* monoclinic HfO2 (P21/c), Ru on Hf's site, in its lowest form at each charge: HSE06 hybrid DFT (remark: not checked against measurements) relaxation volume ΔV$_{rel}$ of the -1 charge state, Fermi energy at the valence band edge -0.2 Å^3, Ω$_{rel}$ for q = -1 with E$_F$ at the conduction-band minimum -0.3 Å^3
* amorphous Sn-Zn-O (Sn:Zn = 2:1): r2SCAN meta-GGA (remark: a learned potential made the glass; not checked against measurements) mean Bader partial charge of tin 2.55 e, mean Bader partial charge of zinc 1.35 e, mean Bader partial charge of oxygen -1.29 e
* bulk MgF2 (P42/mnm), etch reaction MgF2(s) + HBr(g) → MgFBr(g) + HF(g): HSE06-D3(BJ)//r²SCAN+rVV10 (remark: only r2SCAN+rVV10 has a lab check's verdict) ΔE$_{rxn}$ per atom removed (overall reaction) 3.86 eV
* gas-phase ligand exchange Ru(EtCp)(dmpd) + AlH3 → RuH(dmpd) + AlH2(EtCp), dmpd: 2,4-dimethylpentadienyl: ωB97M-V//ωB97X-D3(BJ) (remark: not checked against measurements; one step's saddle wasn't found in DFT) 298 K enthalpy of the transition structure for elementary step 1 of 2 on the singlet PES relative to infinitely separated reactants 46.7 kJ/mol
* non-crystalline SiO$_2$ carrying 4.1 Si-CH$_3$ moieties per nm², etch step (*O)3Si(CH3) + H2O(g) → (*O)2Si(CH3)(OH) + *OH (H2O breaking the Si-O back bond), scission of the 1.66 Å bond at the Si with starting bonds Si-O 1.61, 1.64, 1.66 Å and Si-C 1.84 Å, in-plane cell area 1.45 nm²: rev-vdW-DF2//r²SCAN+rVV10 (remark: not checked against measurements; one patch of a glass that a learned potential made; one site of one small amorphous model) adsorption energy ΔE$_{ads}$ of the unreacted species (more negative = more strongly bound) -0.40 eV, ΔE$_r$ for the best of the sites examined (separated reactants to product) -1.36 eV
* [Sb(SO$_4$)(OH)(H$_2$O)$_2$] in water, seesaw, singlet, ligand bound by 1 sulfuryl O; ligand, in any protonation state: sulfate: B3LYP-D4/C-PCM with no outer waters highest harmonic vibrational frequency 3801 cm⁻¹
* bare W(110), 1,3-dimethylimidazol-2-ylidene adsorbed, 1.13 nm² cell: optB88-vdW//r²SCAN+rVV10 (remark: not checked against measurements) adsorption energy of the intact molecule, negative when bound -3.43 eV
* Hf$_9$Ni$_{11}$ (I4/m, #87), geometry optimized at the r²SCAN level: PBEsol + Boltzmann transport with a constant mean free path (remark: the same calculation in r2SCAN missed its lab check) apparent Hall density at T = 295 K based on the magnitude of the average R$_H$ 1.67 ×10²² cm⁻³, carrier Hall mobility normalised to a mean free path of 1 nm at 295 K 1.68 cm²/Vs
* interstitial O in amorphous Ga-Zn oxide (Ga:Zn = 5:1), at a site where it rests at charge 0 as a peroxide ion, with O bonded to Ga at 1.90 Å, Ga at 2.23 Å, Zn at 2.36 Å, and O bonded to Ga at 1.96 Å, Ga at 2.08 Å, Fermi level at the conduction band minimum, against ½O2: HSE06 (relaxed in HSE06) (remark: a learned potential made the glass; not checked against measurements, and a related check on crystals missed; one site in one model) E^f (q = 0) 1.23 eV, E^f (q = -1) -0.24 eV, E^f (q = -2) -2.43 eV
* wurtzite AlN with Mg on 4.17% of the cation sites and Sn on 4.17% of the cation sites, stress-free, one quasi-random Al44Mg2Sn2N48 cell, lowest unconstrained path found for polarization reversal in 48 formula units: DFT-LDA (remark: not checked against measurements) polarization switching barrier 88.4 meV per formula unit
* alpha-GeTe (R3m, #160), Ru in an interstitial position, μ$_i$ = μ$_i$(pure element) for every species: rev-vdW-DF2 with HSE06 band edges (remark: a lower state may be missing; not checked against measurements) defect formation enthalpy with the Fermi energy at midgap 1.42 eV, favored charge state for the Fermi level at the gap center -2 e
* low-density non-crystalline InGaZnO$_4$ (mass density 5.24 g/cm³), O atom (bonded to 2 In, 1 Ga and 1 Zn; 2.97 Å from the defect) at interstitial H (charge -1; as H on metal; nearest metals Zn at 1.7 Å, Zn at 1.8 Å, In at 3.1 Å, In at 3.4 Å and Zn at 3.7 Å): r2SCAN meta-GGA (remark: not checked against measurements; a learned potential made the glass; the structure isn't a minimum in HSE06; usually not the lowest form at this charge; includes a lasting rearrangement of the glass; without the cell's charged background, about 0.2 eV higher per unit of positive charge; with the core hole its sign may differ) initial-state O 1s core-level binding energy shift relative to the O average in the defect-free film 0.16 eV, O 1s binding energy shift in the initial-state approximation, relative to the same atom without the defect -0.11 eV
* a (100) superlattice of rutile TiO2 and SnO2, 2 and 1 cation planes in turn, stress-free, space group Pnn2, the ideal rutile cell's axes, single domain at 0 K and fixed strain: DFT-LDA (remark: the same calculation in r2SCAN+rVV10 missed its lab check; the rutile cell can't hold a distortion that may lower it; functionals disagree on how polar it is; the cell is polar, so this may be a frozen ferroelectric's response; undoped rutile TiO2 comes out much too soft) k value normal to the layers between fields of ±1 MV/cm 31.3, out-of-plane polarisation induced by a field of 1 MV/cm 2.69 μC cm⁻², W$_{st}$ (1 MV/cm, E ⊥ layers) 1.34 J/cm³
* dissociative electron ionisation of an isolated GeBr$_2$ molecule into GeBr⁺, atomic bromine and 2 outgoing electrons: ωB97M-V//ωB97X-D3(BJ) (remark: not checked against measurements) thermochemical reaction threshold ΔE(0 K) 10.59 eV
* the gas-phase reaction AsBr3 + NH3 → AsBr2(NH2) + HBr: transition-state theory on ωB97M(2)//PBE0-D3(BJ) (remark: not checked against measurements; the saddle lies below the separated products; the barrier from the reactants' complex may be much higher) log10(k′/s⁻¹), with k′ the pseudo-first-order rate constant at 100 Pa co-reactant and 200 °C -1.6, log10(k′/s⁻¹), with k′ the pseudo-first-order rate constant at 100 Pa co-reactant and 300 °C -0.9, log10(k′/s⁻¹), with k′ the pseudo-first-order rate constant at 100 Pa co-reactant and 400 °C -0.3
* bare Mo(110) surface, reaction MoCl5 → MoCl4* + Cl* at a full inhibitor layer of methanesulfonic acid (bound by MeSO3H → CH3SO3* + ½ H2; 5.9 per nm²), less one molecule per cell,, 1.54 nm² supercell: optB88-vdW//r²SCAN+rVV10 (remark: not checked against measurements; the reference layer relaxed to a lower form) reaction energy to the adsorbed products, relative to the separated reactants -1.13 eV
* the aqueous equilibrium [Au(H2O)2]⁺ + C6H4N3⁻ ⇌ [Au(C6H4N3)(H2O)] + H2O, ligand, in any protonation state: benzotriazole: ωB97M-V/SMD//B3LYP-D4 with 12 explicit outer waters (remark: this method missed its lab check; the method's mean absolute error on like measurements is 1.8 log units) log stability constant (log₁₀ K) at 25 °C 13.6, ΔG°_rxn(25 °C) -77.6 kJ/mol
* SiH$_3$N(CH$_3$)$_2$* → N(CH$_3$)$_2$* + SiH$_3$* on Si-terminated PtSi(011) (b < a < c): r²SCAN+rVV10//rev-vdW-DF2 (remark: not checked against measurements) reaction energy for separately adsorbed reactants and products -0.78 eV
* bare Cu(111), Br atom (bonded to Al) of intact adsorbed AlBr3, coverage 1.14 per nm²: RPBE ΔSCF on r²SCAN+rVV10 geometries (remark: its lab check passed, but had no case like this) E$_B$(Br 3d5/2) (E$_F$ = 0, calibrated to one experimental line) 69.05 eV
* YRhGe (Pnma, #62), structure optimized with r2SCAN, axes chosen so that c > a > b: HSE06 + Boltzmann transport with a constant mean free path (remark: the same calculation in r2SCAN missed its lab check) ordinary R$_H$ at 295 K (H ∥ a, low-field limit, negative if electron-like) 3.26 ×10⁻¹⁰ m³/C, ordinary Hall coefficient R$_0$ at 295 K in a weak field parallel to b (negative for electron-like carriers) 2.39 ×10⁻¹⁰ m³/C, low-field ordinary Hall coeff. (295 K, B ∥ c, n-type negative) -5.59 ×10⁻¹⁰ m³/C, ordinary Hall effect (OHE) coefficient averaged over orientations at 295 K (weak field, negative for electrons) 0.021 ×10⁻¹⁰ m³/C
* intermediate in the aqueous cleavage of the Ge-O bond of GeH3-OH by HF2⁻, 3 further explicit waters, etchant at 1 mol/L, associative path; at this point: adduct: ωB97M-V/SMD//B3LYP-D4 Ge-O Wiberg bond order (bond to the leaving group) 0.26, intrinsic atomic orbital (IAO) charge on the Ge center 0.85 e, intrinsic atomic orbital (IAO) charge of the departing oxygen -0.77 e, WBI(Ge–F, new bond) 0.46
* the gas-phase reaction HF + Si(O)(OSiH3)2 → SiF(OH)(OSiH3)2, second reactant: a molecular model of a silanone, which is an Si=O; surface modeled: silica: CCSD(T)//ωB97X-D3(BJ) (remark: not checked against measurements) heat of reaction ΔH at 298 K -339.3 kJ/mol
* pristine Co(0001), ordered monolayer of the thiol C4H10S (R-SH → RS* + ½ H2, R = butyl), 4.76 molecules/nm², 1 per cell: r²SCAN+rVV10 on rev-vdW-DF2 geometries (remark: not checked against measurements) ΔE$_{rxn}$ per molecule (vs uncoated surface + gas, negative if favourable) -1.95 eV, work function of the unfunctionalized surface 5.10 eV
* first intermediate in the aqueous cleavage of the Ti-N bond of Ti(OH)3-NHTi(OH)3 (a cluster model of the oxidised surface of a nitride of Ti) by HO2⁻ (keeping its O-O bond), 3 further explicit waters, etchant at 1 mol/L, a path on which the metal first binds the new group; at this point: with the bond whole and a new group other than water on the metal: B3LYP-D4/C-PCM Ti–N distance to the leaving group 2.140 Å